- CaMgAuAl [C2/m]: optPBE-vdW density of states within about 0.2 eV of the Fermi energy 0.457 states/eV per atom
- VPd2Ag [P4/mmm]: PBEsol elastic constant C13 141.9 GPa, elastic constant C33 244.0 GPa, elastic constant C44 84.81 GPa, νH 0.332, longitudinal acoustic velocity (polycrystalline average) 5.041 km/s, transverse elastic wave velocity in the polycrystal 2.529 km/s